Computed values

We ran r2SCAN+rVV10 on W<sub>11</sub>Na<sub>4</sub>Si<sub>18</sub> in P4/nmm and found that its average volume per atom is 15.7 A^3/atom.
We ran r²SCAN on CoMn<sub>2</sub>Ge in Imm2 and found that its E<sub>form</sub> of the lowest-energy stoichiometric antisite pair is 0.20 eV.